First-principles data

amorphous oxide with a metal composition of In:Ga:Zn = 4:1:1, O atom (neighbours Ga at 1.86 Å (which has 3 O), In at 2.01 Å (4 O), In at 2.15 Å (5 O); 2.48 Å from the defect) at an O vacancy holding one H (charge +1; as H on metal; the missing O was bonded to 2 In, 1 Ga and 1 Zn; nearest metals Ga at 1.9 Å, In at 2.3 Å, Zn at 2.5 Å, In at 2.7 Å and In at 3.9 Å) | r2SCAN (remark: such values missed their lab check; a learned potential made the glass) | NQCC C_Q for ¹⁷O: 5.60 MHz | EFG tensor asymmetry: 0.45
missing O atom near the interface of an Al₂O₃ film on Ge(001), depth 0.4 Å in a-Al₂O₃ from interface 1, top Ge(001) face/Al₂O₃, site bound to 2 Ge and 1 Al | r2SCAN (remark: one site in one model; one charge is only metastable; includes a wider rearrangement of the stack; the carrier is trapped on other atoms nearby; its rebonding leaves an atom further out short of a bond; the same calculation in HSE06 missed its lab check) | thermodynamic charge-state transition energy (-1/-2) from the top of the germanium valence band: 0.40 eV
a single V adatom at a close-packed step of V(110) | transition-state theory on RPBE with PBEsol's prefactor (remark: the same calculation in r2SCAN+rVV10 missed its lab check on barriers; functionals disagree on its spin) | k_hop,down per path (T = 25 °C): 2.3e-09 s⁻¹ | k_hop,down per path (T = 100 °C): 4.1e-05 s⁻¹ | k_hop,down per path (T = 250 °C): 2.8 s⁻¹ | k_hop,down per path (T = 400 °C): 1300 s⁻¹
atomic oxygen occupying a subsurface interstice of nickel/silicon-terminated NiSi(010), with b < a < c, 5.2 O/nm² adsorbed layer (3 per cell), its most weakly bound atom at the lowest-energy site at depths up to 2.15 Å, the rest of the layer staying on the surface | rev-vdW-DF2 (remark: a whole plane shifted sideways, so it may depend on the slab's size; metastable, as a structure with a displaced host atom lies lower) | O height above the topmost atoms of the clean surface: -0.80 Å | nearest-neighbor O–Si distance: 1.73 Å | nearest-neighbor O–Ni distance: 1.98 Å | r(O···O) to the closest other O in the layer: 2.57 Å | q_Bader(O): -1.48 e